DFT results

We ran HSE06 on r2SCAN geometries on an O atom (neighbours In at 2.15 Å (which has 6 O), In at 2.15 Å (6 O), In at 2.18 Å (5 O), In at 2.19 Å (5 O); 2.98 Å from the defect) at an O vacancy holding one H (charge +1; as H on metal; the missing O was bonded to 2 In and 2 Zn; nearest metals Zn at 2.0 Å, In at 2.3 Å, In at 2.3 Å, Zn at 3.0 Å and Zn at 3.1 Å) in a-InGaZnO (In:Ga:Zn = 2:1:3) (remark: such values missed their lab check; a learned potential made the glass) and found that its ¹⁷O C_Q is 2.03 MHz and its quadrupolar asymmetry is 0.71.
We ran r2SCAN on an O atom (bonded to 2 In and 2 Ga; 3.71 Å from the defect) at an O vacancy holding one H (charge +1; as H on metal; the missing O was bonded to 1 In, 1 Ga and 1 Zn; nearest metals Ga at 1.7 Å, In at 2.0 Å, Zn at 3.2 Å, Ga at 3.2 Å and In at 3.7 Å) in a-InGaZnO (In:Ga:Zn = 3:2:1) (remark: such values missed their lab check; a learned potential made the glass; includes a lasting rearrangement of the glass; the sign means little, as η is near 1) and found that its ¹⁷O C_Q is 2.24 MHz and its quadrupolar asymmetry is 0.94.
We ran LAK on r2SCAN geometries on an O atom (bonded to 4 Zn; to 1 Ga and 3 Zn without the defect; 2.96 Å from the defect) at interstitial H (charge -1; as H on metal; nearest metals Ga at 1.5 Å, Ga at 2.6 Å, Zn at 2.9 Å, Zn at 3.0 Å and Ga at 3.1 Å) in non-crystalline Ga-Zn oxide of metal composition Ga:Zn = 1:2 (remark: such values missed their lab check; a learned potential made the glass; usually not the lowest form at this charge; includes a lasting rearrangement of the glass) and found that its ¹⁷O C_Q is 5.93 MHz.
We ran HSE06 on r2SCAN geometries on an O atom (bonded to 4 In; 3.65 Å from the defect) at an O vacancy holding one H (charge +1; as H on metal; the missing O was bonded to 1 In and 2 Zn; nearest metals Zn at 1.9 Å, In at 1.9 Å, Zn at 2.4 Å, In at 3.4 Å and In at 3.5 Å) in non-crystalline In-Zn oxide of metal composition In:Zn = 2:1 (remark: such values missed their lab check; a learned potential made the glass) and found that its ¹⁷O C_Q is 2.43 MHz.
When an O atom (bonded to 2 Ga and 1 Zn at 1.82 to 1.92 Å) in non-crystalline Ga-Zn oxide of metal composition Ga:Zn = 5:1 (defect-free, quenched sample 4) is calculated with LAK on r2SCAN geometries (remark: such values missed their lab check; a learned potential made the glass), the ¹⁷O C_Q is 3.78 MHz.
When an O atom (bonded to 1 In, 2 Ga and 1 Zn at 1.92 to 2.15 Å) in a-InGaZnO (In:Ga:Zn = 1:2:1) (defect-free, quenched sample 8) is calculated with LAK on r2SCAN geometries (remark: such values missed their lab check; a learned potential made the glass; the sign means little, as η is near 1), the ¹⁷O C_Q is -1.47 MHz.
When an O atom (bonded to 1 Ga and 2 Zn at 1.84 to 1.93 Å) in non-crystalline Ga-Zn oxide of metal composition Ga:Zn = 1:5 (defect-free, quenched sample 4) is calculated with LAK on r2SCAN geometries (remark: such values missed their lab check; a learned potential made the glass; the sign means little, as η is near 1), the ¹⁷O C_Q is 2.26 MHz.
We ran LAK on r2SCAN geometries on an O atom (bonded to 1 In and 2 Ga at 1.85 to 2.25 Å) in non-crystalline In-Ga oxide of metal composition In:Ga = 1:5 (defect-free, quenched sample 4) (remark: such values missed their lab check; a learned potential made the glass) and found that its ¹⁷O C_Q is 3.51 MHz.
When an O atom (bonded to 3 In and 1 Zn; 3.23 Å from the defect) at an O vacancy with one H 3.3 Å away (charge -1; as H on metal; the missing O was bonded to 2 Ga and 1 Zn; the metals nearest to the vacant site are Ga at 1.6 Å, In at 2.0 Å, Ga at 2.2 Å, Zn at 3.3 Å and In at 3.7 Å) in amorphous In-Ga-Zn oxide (In:Ga:Zn = 10:1:1) is calculated with LAK on r2SCAN geometries (remark: such values missed their lab check; a learned potential made the glass; it may ionize in a larger cell; metals trap two of the electrons, and in HSE06 such forms are almost never as stable as charge +1; includes a lasting rearrangement of the glass), the ¹⁷O C_Q is -2.60 MHz.
We ran LAK on r2SCAN geometries on an O atom (bonded to 2 In and 1 Ga at 1.96 to 2.13 Å) in non-crystalline In-Ga oxide of metal composition In:Ga = 3:1 (defect-free, quenched sample 8) (remark: such values missed their lab check; a learned potential made the glass) and found that its ¹⁷O C_Q is 4.52 MHz.
When an O atom (bonded to 1 Ga and 3 Zn; 2.99 Å from the defect) at an O vacancy (charge 0; the missing O was bonded to 4 Zn; nearest metals Zn at 1.6 Å, Zn at 1.8 Å, Zn at 1.9 Å, Zn at 2.6 Å and Ga at 3.5 Å) in a-InGaZnO (In:Ga:Zn = 1:3:6) is calculated with r2SCAN (remark: such values missed their lab check; a learned potential made the glass), the ¹⁷O C_Q is 4.07 MHz and the quadrupolar asymmetry is 0.40.
We ran LAK on r2SCAN geometries on an O atom (bonded to 3 In and 1 Zn; 3.24 Å from the defect) at an O vacancy with one H 3.7 Å away (charge +1; as H on metal; the missing O was bonded to 3 In and 1 Zn; the metals nearest to the vacant site are Zn at 1.6 Å, In at 2.1 Å, In at 2.6 Å, Zn at 3.0 Å and In at 3.0 Å) in amorphous In-Ga-Zn oxide (In:Ga:Zn = 5:1:3) (remark: such values missed their lab check; a learned potential made the glass) and found that its ¹⁷O C_Q is -2.42 MHz.
When an O atom (bonded to 1 In and 2 Ga; 3.45 Å from the defect) at interstitial H (charge +1; as a hydroxyl; nearest metals Ga at 2.4 Å, Ga at 2.5 Å, In at 2.6 Å, In at 2.6 Å and In at 2.7 Å) in non-crystalline In-Ga oxide of metal composition In:Ga = 1:1 is calculated with HSE06 on r2SCAN geometries (remark: such values missed their lab check; a learned potential made the glass), the ¹⁷O C_Q is 6.09 MHz.
When an O atom (bonded to 2 Ga and 1 Zn; 3.70 Å from the defect) at two interstitial H from a split H2 (charge 0; as one H on metal and a hydroxyl; the metals nearest to either H are Zn at 1.6 Å, Ga at 2.4 Å, Zn at 2.5 Å, Ga at 2.6 Å and Zn at 2.7 Å) in amorphous InGaZnO4 of low density (5.53 g/cm³) is calculated with LAK on r2SCAN geometries (remark: such values missed their lab check; a learned potential made the glass), the ¹⁷O C_Q is -4.01 MHz.
We ran r2SCAN on an O atom (bonded to 2 In and 2 Zn; 2.97 Å from the defect) at an O vacancy with one H 2.6 Å away (charge +1; as H on metal; the missing O was bonded to 1 In and 3 Zn; the metals nearest to the vacant site are Zn at 2.4 Å, Zn at 2.6 Å, Zn at 2.7 Å, In at 2.9 Å and Zn at 3.1 Å) in non-crystalline In-Zn oxide of metal composition In:Zn = 1:5 (remark: such values missed their lab check; a learned potential made the glass; includes a lasting rearrangement of the glass) and found that its ¹⁷O C_Q is -1.56 MHz and its quadrupolar asymmetry is 0.84.
When an O atom (bonded to 2 In and 1 Ga; 3.17 Å from the defect) at an O vacancy (charge +2; the missing O was bonded to 1 In and 2 Ga; nearest metals Ga at 2.2 Å, In at 2.2 Å, Ga at 2.8 Å, Zn at 3.0 Å and In at 3.1 Å) in amorphous In-Ga-Zn oxide (In:Ga:Zn = 2:3:1) is calculated with r2SCAN (remark: such values missed their lab check; a learned potential made the glass), the ¹⁷O C_Q is 5.26 MHz and the quadrupolar asymmetry is 0.21.
We ran r2SCAN with semicore states on an O atom (bonded to 4 In at 2.08 to 2.25 Å) in amorphous In-Ga oxide (In:Ga = 2:1) (defect-free, quenched sample 4) (remark: such values missed their lab check; a learned potential made the glass) and found that its ¹⁷O C_Q is -1.40 MHz.
When an O atom (bonded to 1 In and 3 Zn at 1.94 to 2.16 Å) in non-crystalline In-Zn oxide of metal composition In:Zn = 1:2 (defect-free, quenched sample 3) is calculated with r2SCAN with semicore states (remark: such values missed their lab check; a learned potential made the glass), the ¹⁷O C_Q is -1.15 MHz.
When an O atom (bonded to 2 In and 2 Zn; 2.86 Å from the defect) at an O vacancy (charge +2; the missing O was bonded to 3 In; nearest metals In at 2.2 Å, In at 2.4 Å, In at 2.7 Å, Zn at 2.9 Å and In at 3.4 Å) in non-crystalline In-Zn oxide of metal composition In:Zn = 5:1 is calculated with LAK on r2SCAN geometries (remark: such values missed their lab check; a learned potential made the glass), the ¹⁷O C_Q is -4.10 MHz.
We ran LAK on r2SCAN geometries on an O atom (bonded to 1 In and 2 Ga; 2.54 Å from the defect) at interstitial H (charge -1; as H on metal; nearest metals Ga at 1.6 Å, Ga at 2.2 Å, Ga at 2.6 Å, In at 2.8 Å and Ga at 3.1 Å) in non-crystalline In-Ga oxide of metal composition In:Ga = 1:2 (remark: such values missed their lab check; a learned potential made the glass; usually not the lowest form at this charge) and found that its ¹⁷O C_Q is 5.22 MHz.
When an O atom (bonded to 2 In and 2 Zn; 3.44 Å from the defect) at an O vacancy with one H 4.3 Å away (charge -1; as H on metal; the missing O was bonded to 2 In and 2 Zn; the metals nearest to the vacant site are In at 1.7 Å, Zn at 1.9 Å, Zn at 2.0 Å, Zn at 2.6 Å and Zn at 3.3 Å) in a-InGaZnO (In:Ga:Zn = 1:1:2) is calculated with HSE06 on r2SCAN geometries (remark: such values missed their lab check; a learned potential made the glass; it may ionize in a larger cell; metals trap two of the electrons, and in HSE06 such forms are almost never as stable as charge +1; includes a lasting rearrangement of the glass), the ¹⁷O C_Q is 3.09 MHz.
When an O atom (bonded to 2 Ga and 2 Zn; 3.01 Å from the defect) at an O vacancy (charge +2; the missing O was bonded to 1 In, 1 Ga and 1 Zn; nearest metals Ga at 2.0 Å, Zn at 2.3 Å, In at 2.8 Å, Ga at 3.1 Å and Zn at 3.1 Å) in a-InGaZnO (In:Ga:Zn = 1:4:1) is calculated with LAK on r2SCAN geometries (remark: such values missed their lab check; a learned potential made the glass; includes a lasting rearrangement of the glass), the ¹⁷O C_Q is 4.20 MHz.
When an O atom (bonded to 1 In and 3 Zn at 1.98 to 2.20 Å) (the higher in coupling of 2 such) in non-crystalline In-Zn oxide of metal composition In:Zn = 1:3 (defect-free, quenched sample 7) is calculated with r2SCAN with semicore states (remark: such values missed their lab check; a learned potential made the glass), the ¹⁷O C_Q is 3.52 MHz.
When an O atom (bonded to 2 Ga and 1 Zn; 3.19 Å from the defect) at an O vacancy (charge 0; the missing O was bonded to 2 Ga and 1 Zn; nearest metals Ga at 1.6 Å, Zn at 1.8 Å, Ga at 2.3 Å, Ga at 2.5 Å and Zn at 3.4 Å) in amorphous Ga-Zn oxide (Ga:Zn = 2:1) is calculated with HSE06 on r2SCAN geometries (remark: such values missed their lab check; a learned potential made the glass), the ¹⁷O C_Q is 4.64 MHz.